Simulation summary

wurtzite AlN (space group P63mc), Mg on Al's site next to Y on Al's site, charge 0, spin 1/2, about Cs symmetry, nucleus: Mg with 4 N at 1.98 to 2.12 Å, part of the defect, 2.12 Å from the atom with the most spin by DD-PBE0 on HSE06 geometries (remark: the isotropic part lacks core polarization) -> ²⁵Mg isotropic hyperfine coupling constant 4.10 MHz, anisotropic ²⁵Mg hyperfine coupling constant b (A∥ = a + 2b) -0.51 MHz
h-BN, point defect Mg(B), at the measured lattice, charge 0, spin 1/2, about C1 symmetry, nucleus: Mg with 4 N at 1.90 to 2.17 Å, part of the defect, 1.99 Å from the atom with the most spin by r2SCAN on HSE06 geometries (remark: the isotropic part lacks core polarization) -> ²⁵Mg isotropic hyperfine coupling constant 7.02 MHz, anisotropic ²⁵Mg hyperfine coupling constant b (A∥ = a + 2b) -0.80 MHz
anatase TiO2, nearest-neighbor Mg(Ti)–N(O) pair, charge 0, spin 1/2, about Cs symmetry, nucleus: Mg with 5 O at 1.95 to 2.09 Å, part of the defect, 2.71 Å from the atom with the most spin by HSE (remark: the isotropic part lacks core polarization) -> ²⁵Mg isotropic hyperfine coupling constant 0.11 MHz, anisotropic ²⁵Mg hyperfine coupling constant b (A∥ = a + 2b) -0.16 MHz
InGaZnO4 (space group P2/m), nearest-neighbor Li(Zn)–Mg(Zn) pair, Ga and Zn ordered in rows, charge 0, spin 1/2, about C1 symmetry, nucleus: Mg with 5 O at 1.97 to 2.17 Å, part of the defect, 4.1 Å from the atom with the most spin by HSE (remark: the isotropic part lacks core polarization) -> ²⁵Mg isotropic hyperfine coupling constant 0.14 MHz, anisotropic ²⁵Mg hyperfine coupling constant b (A∥ = a + 2b) -0.07 MHz
cubic diamond (C), nearest-neighbor Mg(C)–Sn(C) pair, charge -1, spin 1/2, about C1 symmetry, nucleus: Mg with 9 C at 1.82 to 2.07 Å and 1 Sn at 2.30 Å, part of the defect, 1.82 Å from the atom with the most spin by r2SCAN on HSE06 geometries (remark: the isotropic part lacks core polarization) -> ²⁵Mg isotropic hyperfine coupling constant 3.09 MHz, anisotropic ²⁵Mg hyperfine coupling constant b (A∥ = a + 2b) -0.32 MHz
MgO, point defect Mn(Mg), charge +1, spin 2, about D4h symmetry, nucleus: Mg with 6 O at 2.07 to 2.12 Å, 2.99 Å from the atom with the most spin, mean of 4 alike by HSE (remark: the isotropic part lacks core polarization) -> ²⁵Mg isotropic hyperfine coupling constant -0.32 MHz, anisotropic ²⁵Mg hyperfine coupling constant b (A∥ = a + 2b) -0.18 MHz
monoclinic ZrO2, nearest-neighbor Mg(Zr)–Si(Zr) pair, charge -1, spin 1/2, about C1 symmetry, nucleus: Mg with 7 O at 2.04 to 2.42 Å, part of the defect, 4.79 Å from the atom with the most spin by HSE (remark: this charge is never the stable one; the isotropic part lacks core polarization) -> ²⁵Mg isotropic hyperfine coupling constant -0.07 MHz, anisotropic ²⁵Mg hyperfine coupling constant b (A∥ = a + 2b) -0.08 MHz
alpha-Al2O3, nearest-neighbor Hf(Al)–Mg(Al) pair, charge -1, spin 1/2, about C3 symmetry, nucleus: Mg with 6 O at 1.96 to 2.13 Å, part of the defect, 2.78 Å from the atom with the most spin by HSE (remark: the isotropic part lacks core polarization) -> ²⁵Mg isotropic hyperfine coupling constant -0.14 MHz, anisotropic ²⁵Mg hyperfine coupling constant b (A∥ = a + 2b) -0.40 MHz